{"compound": "Zr2NbWN4", "space_group": "C2/m, No. 12", "method": "DFT-r2SCAN", "volume [Å³ per atom]": 11}